First-principles data

At the PBEsol on HSE06 geometries level, a Cu-on-Si substitution (Cu_Si) in 3C-SiC (3C polytype, charge -2, spin 1/2, about C1 symmetry, nucleus: Cu with 4 C at 2.01 to 2.04 Å, part of the defect and with the most spin) shows a net spin on the atom (in its Voronoi cell) of 0.302 electrons.

At the LAK ΔSCF on r2SCAN geometries level, an O atom (neighbours Ga at 1.84 Å (which has 4 O), Zn at 1.96 Å (4 O), Zn at 2.02 Å (4 O), Ga at 2.12 Å (4 O); 2.95 Å from the defect) at an O vacancy holding one H (charge +1; as H on metal; the missing O was bonded to 2 Ga and 1 Zn; nearest metals Zn at 1.9 Å, Ga at 2.0 Å, Ga at 2.4 Å, Zn at 3.2 Å and Ga at 3.3 Å) in amorphous gallium-zinc oxide (1:2 Ga:Zn) (remark: not checked against measurements; a learned potential made the glass; without the cell's charged background, about 0.2 eV higher per unit of positive charge) shows a core-level O 1s binding-energy shift (relative to its element's mean in the defect-free film) of 0.51 eV.

At the one-shot HSE06 on r2SCAN+rVV10 orbitals and geometries level, a free-standing (101) film of 6 cation layers cut from tetragonal (P42/nmc) Hf0.5Zr0.5O2 (indexed on a 3.6 × 3.6 × 5.2 Å cell, Hf and Zr in alternate planes, with 2 H2O taken up on each face, doped with 1 Ge for Hf per 45 Å² cell, dopants in the middle layers) (remark: not checked against measurements) shows a solution energy (taking up rutile GeO2 and giving off monoclinic HfO2) of 0.226 eV per Ge.

At the ωB97M-V//ωB97X-D3(BJ) level, the gas-phase reaction MoO(OH)Cl₃ + H₂O → MoO(OH)₂Cl₂ + HCl (remark: this method missed its lab check on activation energies) shows an activation enthalpy at 298 K (from separated reactants, singlet path) of -2.6 kJ/mol.

At the ωB97X-D3(BJ) level, the gas-phase ligand exchange MoO2F2 + SiH2I2 → MoO2FI + SiH2FI shows a Mo-F distance (reacting bond in the first reactant) of 1.84 Å, a Mo-F Mayer bond order (reacting bond in the first reactant) of 0.82, a Hirshfeld charge on the Mo in the first reactant of 1.10 e, a Si-I distance (reacting bond in the second reactant) of 2.41 Å, a Si-I Mayer bond order (reacting bond in the second reactant) of 1.18 and a Hirshfeld charge on the Si in the second reactant of 0.24 e.

At the HSE06 level, the Ca-Nb pair (Ca_Hf–Nb_Hf) in baddeleyite-type HfO₂ (charge -2, spin 1/2, about C1 symmetry, nucleus: Hf with 7 O at 2.04 to 2.24 Å, 3.59 Å from the atom with the most spin) shows a net spin on the atom (in its Voronoi cell) of 0.001 electrons and a net d spin on the atom (in its PAW sphere) of 0.001 electrons.

According to HSE06, Rh on Si's site in beta-Si3N4 in P63/m (charge -1, spin 1, about C1 symmetry) has a net spin on all the N atoms of 0.63 electrons, a net spin on all the Rh atoms of 1.27 electrons and a net spin on all the Si atoms of 0.10 electrons.

At the TASK on r2SCAN+rVV10 geometries level, a shorted capacitor of wurtzite Al0.67Sc0.33N (0001) on Pt(111) and under W-ended WN(0001) (8 cation planes thick, ordered alloy with zigzag chains of the rarer cation, fcc Pt and NiAs-type WN strained to fit the film, abrupt single-domain model) (remark: not checked against measurements) shows a difference between the polarities in the two interfaces' mean electron barrier (polarized up minus down) of 0.20 eV.

At the HSE06 level, a Pd-on-In substitution (Pd_In) in cubic In₂O₃ (charge 0, spin 1/2, on the In site with 6 O at a mean 2.18 Å, about Ci symmetry, nucleus: In with 6 O at 2.14 to 2.24 Å, 3.35 Å from the atom with the most spin, mean of 2 alike, the lower in axial coupling's size of 2 such) (remark: rough, as it's sensitive to the k-mesh; the isotropic part lacks core polarization) shows a principal ¹¹⁵In hyperfine value (smallest in size) of -33.5 MHz, a principal ¹¹⁵In hyperfine value (middle in size) of -35.5 MHz and a principal ¹¹⁵In hyperfine value (largest in size) of -36.2 MHz.

At the r2SCAN on HSE06 geometries level, the Cl-O pair (Cl_O–Oᵢ) in α-Al₂O₃ in R3̄c (charge 0, spin 1/2, about C1 symmetry, nucleus: O with 4 Al at 1.82 to 2.02 Å, 3.95 Å from the atom with the most spin) (remark: this charge is never the stable one; in a test radical the isotropic part was over 25% off the all-electron value) shows an isotropic ¹⁷O hyperfine coupling a of -30.0 MHz and an axial ¹⁷O hyperfine coupling b (A∥ = a + 2b) of -7.05 MHz.

According to r2SCAN, S substituting for Ru at the coincidence interface of RuAl(110) with O-terminated α-quartz SiO2(0001) (one solute atom per 1.26 nm², matched at 10:6 surface cells, rotated by 0°, SiO2 strained by 1.1% and -1%) (remark: not checked against measurements; an idealized interface, with no sites tried inside the SiO2; the partner has distorted; may not be fully relaxed; the host has moments that may be an artifact; the interface was relaxed in a higher electronic state) has a segregation energy from a substitutional site in bulk RuAl (negative if bound) (most stable site) of -3.77 eV.

According to PBEsol ΔSCF on HSE06 geometries, an O atom (bonded to 2 Si at 1.61 Å with an angle of 135°; 3.5 Å from the defect's centre; 2.2 Å into the amorphous SiO2 from the interface) at a Ge dangling bond (backed by two Ge and one Si) with added F (charge 0; 0.2 Å into the amorphous SiO2 from the interface) in a stack of relaxed-Si₀.₂₅Ge₀.₇₅(001)/SiO₂ heterostructure (remark: atoms' shifts narrowly missed their lab check; one small model of the interface; the alloy is an ordered stand-in) has a core-level O 1s binding-energy shift (relative to the mean line inside the amorphous SiO2 without the defect) of -0.57 eV, an initial-state part of the O 1s shift (relative to the mean line inside the amorphous SiO2 without the defect) of -0.22 eV and a final-state (screening) part of the O 1s shift (relative to the mean line inside the amorphous SiO2 without the defect) of -0.35 eV.

According to r2SCAN+rVV10//rev-vdW-DF2, the reaction Mo(N(CH3)2)2* → Mo(CH3NCH2)(N(CH3)2)* + H* on Si-terminated Mo5Si3(110) (remark: the same calculation in rev-vdW-DF2 missed its lab check) has an activation barrier from the adsorbed reactant of 0.65 eV.

At the DD-r2SCAN level, the C-vacancy pair (C_O–V_O) in β-Ga₂O₃ in C2/m (on the O site with 3 Ga neighbours at a mean 1.91 Å and the O site with 4 Ga neighbours at a mean 2.01 Å, net spin 1 μB at charge +1 and 0 μB at charge 0, in a metastable form at charge 0) (remark: one charge is never the lowest (negative U)) shows a transition level above valence band (+1/0) of 4.70 eV and a transition level below conduction band (+1/0) of 0.84 eV.

According to ωB97M-V/SMD//B3LYP-D4, H₃O⁺ attack on SiF₃-SiH₃ (a molecular model of silicon) in water with hydrolysis of the Si–Si bond (3 further explicit waters, etchant at 1 mol/L, associative path) (remark: this method missed its lab check; probably too high, as the hydronium must stay beside the bond) has a Gibbs energy barrier at 25 °C (largest rise from the reactants or any minimum reached first) of 169.8 kJ/mol, a log10 of the Eyring rate per bond in s⁻¹ (25 °C, 1 mol/L of etchant) of -16.9 and a log10 of the second-order Eyring rate constant per bond in L mol⁻¹ s⁻¹ (25 °C, dilute limit) of -16.9.

At the RPBE//rev-vdW-DF2 level, the reaction Ir(C2H4)2(acac)(g) + 2 N2H4(g) → Ir(s) + 3/2 C2H4(g) + 4 HCN(g) + 2 CO(g) + 13/2 H2(g) (acac: acetylacetonate) (remark: this method missed its lab check, putting depositions too far uphill) shows an electronic reaction energy of 6.18 eV, a reaction free energy with each gas at 1 bar (200 °C) of -3.14 eV, a reaction free energy with each gas at 1 bar (300 °C) of -4.69 eV and a reaction free energy with each gas at 1 bar (400 °C) of -6.26 eV.

According to r2SCAN+rVV10, the etch step (*O)SiF3 + HCl(g) → *OH + SiClF3(g) (HCl breaking the last Si-O back bond; once the site has reacted with 2 HF) on amorphous SiO2 with 4.1 F per nm² (at the Si that starts bonded to F at 1.56, F at 1.57, F at 1.57 and O at 1.60 Å, whose 1.60 Å bond breaks, 1.45 nm² cell) (remark: one patch of a glass that a learned potential made; one site of one small amorphous model; the surface is metastable, as it has a lower form; charges from the smooth valence density) has a Bader charge of the reacting O atom at the transition state of -1.55 e, a Bader charge of the reacting Si atom at the transition state of 3.24 e, a Bader charge of the reacting Cl atom at the transition state of -0.57 e and a Bader charge of the reacting H atom at the transition state of 0.55 e.

At the RPBE//r2SCAN+rVV10 level, the reaction H* + H* → H2(g) (recombinative desorption) at two bonded surface atoms (Ga-H and P-H) on GaP(110), otherwise clean (1.25 nm² cell) (remark: r2SCAN+rVV10 missed its lab check on barriers; a higher saddle may lie on the way; a state may be no true minimum) shows a reverse barrier (from the adsorbed products) of 1.38 eV.

According to r2SCAN, an ordered alloy with tin at a site fraction x = 1/16 on the silicon sublattice of Si in Fd3̄m (neutral Si15Sn cell of symmetry F-43m) (remark: good to about 1 Å³) has a volume change per Sn atom (from the pure host) of 12.7 Å³.

At the RPBE ΔSCF on r2SCAN+rVV10 geometries level, a Cl atom (in Cl4W; bonded to W, and to Ni of the surface; Cl-W 2.31 Å, Cl-surface Ni 2.29 Å) of reacted WCl5 (split into Cl4W (on Ni and Si) and Cl (on Si)) on clean NiSi(010) slab (Miller indices referred to the Pnma cell with b shortest) (coverage 0.89 per nm²) (remark: its lab check passed, but had no case like this; the thin slab distorts; the surface is metastable, as it has a lower form; other products may be lower) shows a core-level Cl 2p3/2 binding energy (from the Fermi level, calibrated to one measured line) of 199.13 eV.

According to BEEF-vdW on rev-vdW-DF2 geometries, an ordered monolayer of the phosphonic acid C8H19O3P (R-PO(OH)2 → RPO3* + H2, R = octyl) on bare Pt(111) (5 molecules per nm², 1 per cell) (remark: not checked against measurements) has a reaction energy per molecule (from the uncoated surface and the gas, negative if favourable) of 0.43 eV and a work function of the uncoated surface of 5.92 eV.

At the r2SCAN level, the B-for-Si substitution at the coincidence interface of Ta-terminated TaN(0001) (WC structure type) on Pnma NiSi(010) (most stable site, one solute atom per 1.42 nm², matched at 5:19 surface cells, rotated by 7.4°, TaN strained by 3.5% and -3%) (remark: an idealized interface, with no sites tried inside the TaN) shows a shortest B-Si distance from the solute of 2.00 Å, a shortest B-Ta distance from the solute of 2.25 Å, a shortest B-Ni distance from the solute of 2.27 Å, a Bader charge of the B solute of -1.57 e and a Voronoi volume of the B solute of 11.4 Å³.

At the r2SCAN level, diffusion of the interstitial C along the coherent interface of C54 TiSi2(001) with O-terminated α-quartz SiO2(0001) (matched at 1:1 surface cells, rotated by 0.1°, SiO2 strained by -2.9% and -3.4%, with a the shortest axis and c the longest) (remark: this method missed its lab check; an idealized interface) shows a segregation energy from the same defect in bulk TiSi2 (negative if bound) of -1.95 eV.

At the r2SCAN level, an interface-adjacent O vacancy for o-HfO₂(100) on a-SiO₂ (3.0 Å into the orthorhombic HfO2 from interface 2, at a site bonded to 4 Hf) (remark: one site in one model; the defect moves or rebonds away from this site; a nearby site is lower; a lower state of another sort isn't counted; the same calculation in HSE06 missed its lab check) shows an effective correlation energy U (charge +1) of 0.12 eV.

At the r2SCAN ΔSCF on r2SCAN+rVV10 geometries level, a surface Zn atom (bonded to 3 O, and to C of the adsorbate; 1.1 Å below the adsorbate-free surface's top heavy atom) beside intact adsorbed CO on hydroxylated wurtzite ZnO(0001), with 5.6 bridging OH per nm² (coverage 0.92 per nm²) (remark: the slab has an unscreened polarization field; the slab's own field lowers the top's lines by roughly 0.2 eV against the substrate's; a bond of the surface opens) shows a core-level Zn 2p3/2 binding-energy shift (relative to the substrate's own line) of 0.11 eV and an initial-state part of the Zn 2p3/2 shift (relative to the substrate's own line) of 0.52 eV.

According to HSE06, a Ga atom (bonded to 4 O at 1.81 to 2.19 Å; 3.0 Å from the defect's centre; 4.3 Å into the β-Ga2O3 from the interface) at an O vacancy (charge +2; 3.1 Å into the β-Ga2O3 from the interface) in a stack of β-Ga₂O₃(2̄01) capped with amorphous Al₂O₃ (remark: one small model of the interface; the glass has partly ordered) has an intrinsic-atomic-orbital (IAO) charge of Ga (ground state) of 1.16 e.

According to r2SCAN+rVV10, WF₆ adsorbed on the clean IrO₂(110) surface (coverage 0.83 per nm², intact) (remark: partly dissociated, with a bond stretched by over 18%; the thin slab distorts) has a shortest bond from adsorbate F to surface Ir of 1.99 Å, a shortest bond from adsorbate W to surface O of 1.96 Å and a largest change in W-F bond length on adsorption of 0.413 Å.

According to rev-vdW-DF2, Al(hfac)(ads) → Al(ads) + hfac(ads) on Rh(100) (hfac: hexafluoroacetylacetonate) (remark: this method missed its lab check; a lower path, on which other bonds change too, may exist) has an activation barrier from the adsorbed reactant of 1.26 eV.

According to rev-vdW-DF2, the reaction Co(iPr-dad)2(g) + 2 SiH3N(CH3)2(g) → CoSi2(s) + 2 CH3NCH2(g) + 2 CH3CCH(g) + 3 C2H4(g) + 4 HCN(g) + 8 H2(g) (iPr-dad: 1,4-diisopropyl-1,4-diazabutadiene) (remark: this method missed its lab check, putting depositions too far uphill) has an electronic reaction energy of 14.73 eV, a reaction free energy with each gas at 1 bar (200 °C) of 1.44 eV, a reaction free energy with each gas at 1 bar (300 °C) of -0.89 eV and a reaction free energy with each gas at 1 bar (400 °C) of -3.23 eV.

According to G0W0@ωB97X-D3(BJ)//ωB97X-D3(BJ), gaseous Mg(vinyl)Cl (name: chloro(vinyl)magnesium) (remark: not checked against measurements) has a binding energy of occupied level 8 (counted from the highest, with levels of like energy grouped) of 23.9 eV.

At the HSE06 on r2SCAN+rVV10 geometries level, rock salt GaN with Li on 8.33% of the cation sites and Ta on 8.33% of the cation sites (stress-free, one quasi-random Ga40Li4Ta4N48 cell) (remark: not checked against measurements) shows a highest filled level relative to the wurtzite phase's (aligned at the anions) of -0.39 eV and a lowest empty level relative to the wurtzite phase's (aligned at the anions) of 0.25 eV.

At the rev-vdW-DF2//r2SCAN+rVV10 level, the reaction Cl* → Cl(g) (desorption of a radical) at a surface Al atom on otherwise bare AlAs(110) (a neighbouring As bears nothing, 1.36 nm² cell) (remark: not checked against measurements) shows a desorption energy of 3.08 eV.